DFT results

r²SCAN run on MgAl2O4 spinel (Fd-3m), Si on the O site (remark: this charge state isn't settled) finished: nearest-neighbour Si–O distance, charge state +5 = 1.76 angstrom, Δr(Si) from the lattice site, q = +5 = 2.17 angstrom, nearest-neighbour Si–O distance, charge state +4 = 1.78 angstrom, Δr(Si) from the lattice site, q = +4 = 1.35 angstrom, nearest-neighbour Si–Al distance, charge state +1 = 2.44 angstrom, Δr(Si) from the lattice site, q = +1 = 0.68 angstrom